Simulation summary

DFT-PBEsol predicts that Ni on the Mn site in GaRh2Mn in Fm-3m (25% Ni-doped) has a density of electronic states g(E) within roughly 0.4 eV on either side of the Fermi level of 0.679 states/eV per atom, a spin polarization near the Fermi level of 30.20 %, a net magnetic moment of the simulation cell (spin only) of 14.3 Bohr magnetons and a maximum spin magnetic moment on a single atom of 3.456 Bohr magnetons.

hybrid DFT (HSE06) gives a neutral Ca vacancy in CaPdAs2 in P21/m (32-atom cell) a density of electronic states g(E) within roughly 0.4 eV on either side of the Fermi level of 0.312 states/eV per atom.